Sr-substituted polar orthorhombic ZrO₂ with Sr on 6.25% of cation sites and 3.12% of the O sites vacant to compensate it (clamped to the polar phase's (111) plane at 0% biaxial strain, in its own lowest orientation, one quasi-random Zr30Sr2O62 cell) was studied in GGA-PBEsol (remark: not checked against measurements), where its calculated band gap (counting any defect levels) equals 3.49 eV.
A nearest-neighbor V_{Ga}–Te_{As} pair in GaAs (charge 0, spin 1, about C3v symmetry, nucleus: Ga with 4 As at 2.45 to 2.48 Å, 2.46 Å from the atom with the most spin, mean of 6 alike) was studied in DD-PBE0 on HSE06 geometries (remark: the ground state is unsure; probably depends on the cell's size; the isotropic part lacks core polarization), where its isotropic ⁶⁹Ga hyperfine coupling a equals -7.14 MHz and its axial ⁶⁹Ga hyperfine coupling b (A∥ = a + 2b) equals 3.67 MHz.
the first transition state in the aqueous oxidation of the Si-B bond of SiF3-BH3⁻ (a cluster model of boron-doped silicon) by peracetic acid (3 further explicit waters, etchant at 1 mol/L, multistep oxidation; at this point: Si-O forms and 2 H transfers) was studied in B3LYP-D4/C-PCM, where its Si-B distance (bond to the leaving group) equals 2.001 Å, its magnitude of the imaginary frequency equals 560 cm-1, its Si-O distance (forming bond) equals 1.946 Å and its angle between the forming bond and the bond to the leaving group equals 89 degrees.
Within r2SCAN+rVV10, one Br atom on free-standing monolayer h-BN, six-atom hole of one ring (remark: not checked against measurements; roughly relaxed, and needn't be a minimum or a saddle) is found to have an energy relative to the free atom (held at the neck of the widest channel) of -2.41 eV.
The point defect Sr_{Al} in CuAu-ordered AlGaAs₂ (an ordered alloy) was studied in DD-RSH-CAM (remark: a lower state may be missing; this method missed its lab check on levels), where its zero phonon line (electron capture at charge 0) equals 1.33 eV, its relaxation energy (electron capture at charge 0) equals 0.27 eV, its mean phonon energy (electron capture at charge 0) equals 20 meV, its classical barrier to nonradiative capture (electron capture at charge 0) equals 1.05 eV, its emission peak if radiative (electron capture at charge 0) equals 1.06 eV and its emission width at 300 K (electron capture at charge 0) equals 0.28 eV.
An O vacancy holding one H (charge 0; as H on metal; the missing O was bonded to 2 In, 1 Ga and 1 Zn; nearest metals Zn at 1.7 Å, Ga at 1.9 Å, In at 2.3 Å, In at 2.6 Å and In at 3.9 Å) in a-InGaZnO₄ at a low density of 5.24 g/cm³ was studied in HSE06 on r2SCAN geometries (remark: not checked against measurements; a learned potential made the glass; this form is never the stable one in HSE06), where its standard deviation of the whole ESR pattern from In, Ga and H hyperfine splittings equals 82.0 mT, its standard deviation of the whole ESR pattern from In, Ga and H hyperfine splittings (without the nucleus that adds most) equals 48.7 mT and its participation ratio of the spin (as a share of a cell of about 170 atoms) equals 0.039.
initially bare m-WO₃(001) after substitution of 0.9 O/nm² by 2 Cl per O removed (1.08 nm² cell) was studied in r2SCAN+rVV10, where its mean Bader charge before the modification (surface W bonded to 1 Cl of the added atoms) equals 3.12 e, its mean Bader charge after the modification (surface W bonded to 1 Cl of the added atoms) equals 3.10 e, its mean length of the intact back bonds to O before the modification (surface W bonded to 1 Cl of the added atoms) equals 1.929 Å and its mean length of the intact back bonds to O after the modification (surface W bonded to 1 Cl of the added atoms) equals 1.907 Å.
a supported Nb_6 cluster on 1L HfS₂ (1T polytype) (lowest form found, unreacted with the surface) was studied in r2SCAN+rVV10 (remark: this method missed its lab check; rests on an intact structure that is metastable against reacting with the surface), where its binding energy per atom against isolated adatoms (positive if bound) equals 0.45 eV, its energy to detach one atom as an isolated adatom equals 0.91 eV, its energy per atom relative to the bulk metal equals 1.85 eV, its binding energy per atom against free atoms (positive if bound) equals 4.91 eV and its energy to split into adsorbed clusters of 4 and 2 atoms equals 1.44 eV.
Within r²SCAN, an In atom (bonded to 6 O; 3.65 Å from the defect) at an O vacancy (charge 0; the missing O was bonded to 2 In and 2 Zn; nearest metals Zn at 1.4 Å, In at 1.8 Å, Zn at 1.9 Å, In at 2.5 Å and In at 3.5 Å) in amorphous InGaZnO_x (In/Ga/Zn molar ratio 2/1/3) (remark: such values missed their lab check, which had only other elements; a learned potential made the glass) is found to have a quadrupole coupling C_Q of ¹¹⁵In of 150 MHz and a field-gradient asymmetry η of 0.46.
A freestanding 1.12-nm-thick (110)-oriented thin film of cubic Mo₃Si (#223) (13 atomic layers, both faces Si-terminated, 300 K, current along [1-10]) was studied in PBEsol + non-self-consistent spin-orbit coupling on rescaled r2SCAN geometries (remark: not checked against measurements), where its ballistic conductance per width (Fermi level shifted by -0.2 eV) equals 5.65 G₀/nm, its ballistic conductance per width (Fermi level shifted by -0.1 eV) equals 5.81 G₀/nm, its ballistic conductance per width (Fermi level shifted by +0.1 eV) equals 6.04 G₀/nm and its ballistic conductance per width (Fermi level shifted by +0.2 eV) equals 6.71 G₀/nm.
A nearest-neighbor Zn_{Sn}–N_{O} pair in rutile SnO₂ (#136) (charge -2, spin 1/2, about C2v symmetry, nucleus: O with 3 Sn at 2.06 to 2.09 Å, 2.96 Å from the atom with the most spin, mean of 4 alike) was studied in HSE, where its isotropic ¹⁷O hyperfine coupling a equals -3.04 MHz, its axial ¹⁷O hyperfine coupling b (A∥ = a + 2b) equals -2.12 MHz, its quadrupole coupling eQVzz/h of ¹⁷O equals 6.51 MHz, its field-gradient asymmetry η equals 0.02, its net spin on the atom (in its Voronoi cell) equals 0.011 electrons and its net p spin on the atom (in its PAW sphere) equals 0.008 electrons.
Within CCSD(T)//ωB97X-D3(BJ), the silylation channel of the gas-phase SiH₂I₂ + SiH₂Cl₂ reaction leading to SiHCl₂SiHI₂ + H₂ (remark: not checked against measurements; its basis overbinds saddles with such heavy atoms, so the barrier is probably too low) is found to have an activation enthalpy at 298 K (from separated reactants, singlet path) of 270.3 kJ/mol.
an interfacial Si dangling bond with two Si and one Ge neighbours at SiO₂ on Si₀.₅Ge₀.₅(001) coherently strained to Si (0.8 Å into the Si0.5Ge0.5 from interface 2, total charge 0, reaction: Si-H + H′2 → Si-H′ + HH′) was studied in RPBE (remark: one path at one site in one model; the same calculation in HSE06 missed its lab check), where its energy of the initial state relative to the neutral passivated site alone and H2 in the gas equals 0.57 eV, its energy of the transition state relative to the neutral passivated site alone and H2 in the gas equals 2.82 eV and its energy of the final state relative to the neutral passivated site alone and H2 in the gas equals 0.95 eV.
Ca diffusion via vacancies in cubic AlMo₃ (#223) (on Mo's site, paired with a vacancy of Mo) was studied in RPBE on r2SCAN geometries (remark: not checked against measurements; an upper bound; activation energies built on it missed their lab check), where its migration barrier (along [010]) equals 4.28 eV, its upper bound on the migration barrier (in all three dimensions) equals 4.58 eV and its top of the highest hop in which the guest moves (above the lowest guest-vacancy pair) equals 2.50 eV.
Within r²SCAN, an In atom (bonded to 6 O; 3.67 Å from the defect) at an O vacancy with one H 2.7 Å away (charge -1; as H on metal; the missing O was bonded to 4 In; the metals nearest to the vacant site are In at 1.9 Å, In at 2.3 Å, In at 2.6 Å, In at 2.7 Å and In at 2.8 Å) in amorphous InGaZnO_x (In/Ga/Zn molar ratio 3/1/1) (remark: not checked against measurements; a learned potential made the glass; it may ionize in a larger cell; metals trap two of the electrons, and in HSE06 such forms are almost never as stable as charge +1; without the cell's charged background, about 0.2 eV higher per unit of positive charge; with the core hole its sign may differ) is found to have an initial-state In 1s binding-energy shift (relative to its element's mean in the defect-free film) of 0.02 eV and an initial-state In 1s binding-energy shift (relative to the same atom without the defect) of 0.19 eV.
Within PBEsol on HSE06 geometries, the point defect Sc_{Al} in α-Al₂O₃ (charge +1, spin 1/2, about C1 symmetry, nucleus: Al with 6 O at 1.84 to 1.97 Å, 1.92 Å from the atom with the most spin) (remark: the isotropic part lacks core polarization) is found to have an isotropic ²⁷Al hyperfine coupling a of -10.3 MHz and an axial ²⁷Al hyperfine coupling b (A∥ = a + 2b) of 0.59 MHz.
Within DD-RSH-CAM, the point defect Sc_{Pb} in rhombohedral TiZrPb₂O₆ (#160) (on the 3a site with 9 O neighbours at a mean 2.77 Å) (remark: this charge state isn't settled) is found to have a distance from the Sc atom to its nearest neighbour, O (charge +1) of 2.00 Å, a displacement of the Sc atom from the lattice site (charge +1) of 0.88 Å, a distance from the Sc atom to its nearest neighbour, O (charge 0) of 1.99 Å and a displacement of the Sc atom from the lattice site (charge 0) of 0.91 Å.
Within HSE, Ga vacancy near the pseudomorphic Al₀.₂₅Ga₀.₇₅N/GaN(0001) interface (1.6 Å into the Al0.25Ga0.75N from interface 1, the Ga face, (0001), of GaN against Al0.25Ga0.75N, at a site bonded to 4 N) (remark: one site in one model; the defect moves or rebonds away from this site; this method missed its lab check) is found to have a transition level above valence band of GaN (+3/0) of 0.85 eV, a transition level below conduction band of GaN (+3/0) of 2.36 eV, a transition level above valence band of Al0.25Ga0.75N (+3/0) of 1.05 eV and a transition level below conduction band of Al0.25Ga0.75N (+3/0) of 2.67 eV.
The ligand transfer F* + GaCl3 → Cl* + GaFCl2, which hands Cl to a top In atom (originally bonded to 3 O and 3 F) on F-terminated bixbyite In₂O₃(111) (3.4 F nm⁻²) (1.78 nm² cell) was studied in HSE06-D3(BJ)//r2SCAN+rVV10 (remark: r2SCAN+rVV10 missed its lab check on barriers; a higher saddle may lie on the way), where its transition-state energy (relative to the separated reactants) equals -1.06 eV and its reverse barrier (from the adsorbed products) equals 1.45 eV.
Cr on Zr's site in monoclinic ZrO2 (P21/c) (charge 0, spin 1, about C1 symmetry, nucleus: O with 1 Cr at 2.02 Å and 3 Zr at 2.19 to 2.30 Å, 2.02 Å from the atom with the most spin) was studied in r2SCAN on HSE06 geometries, where its quadrupole coupling eQVzz/h of ¹⁷O equals -2.15 MHz and its net spin on the atom (in its Voronoi cell) equals -0.013 electrons.
Within TASK, an interstitial O defect in the near-interface region of an Al₂O₃/4H-SiC(0001) stack (5.0 Å into the 4H-SiC from interface 2, the C face, (000-1), of 4H-SiC against Al2O3, bonded to 1 C + 2 Si at charge +2, bonded to 3 Si at charge -2) (remark: one site in one model; shallow levels aren't counted; involves a charge that breaks a bond of the interface's own) is found to have a stable charge with the Fermi level at the VBM of 4H-SiC of 0.00 e and a stable charge with the Fermi level at the CBM of 4H-SiC of -2 e.
penetration of atomic fluorine into the silicon-terminated (111) surface of NiSi₂ (the most weakly bound atom of an adsorbed layer of 5.9 F atoms/nm² (3 per cell), with the others left on the surface, from its most stable site up to 2.58 Å deep to that 2.58 to 5.16 Å deep) was studied in rev-vdW-DF2 (remark: not checked against measurements; a whole plane shifted sideways, so it may depend on the slab's size), where its overall barrier (without zero-point energy) equals 0.90 eV, its zero-point correction to the barrier equals -0.01 eV and its rate prefactor (300 °C) equals 3.2e+12 s⁻¹.
Pt on C's site in C (Fd-3m) (net spin 1 μB at charge +1 and 0 μB at charge 0) was studied in HISS (remark: the spin is unsure), where its mass-weighted displacement ΔQ between the charge states (+1/0) equals 2.74 amu^½ Å and its largest displacement of an atom between the charge states (+1/0) equals 0.17 Å.
Lu on Hf's site next to Lu on Hf's site in monoclinic HfO2 (P21/c) (net spin 1 μB at charge +1 and 0 μB at charge 0) was studied in DD-r2SCAN (remark: the host itself traps this carrier about as well), where its transition level above valence band (+1/0) equals 0.95 eV and its transition level below conduction band (+1/0) equals 5.63 eV.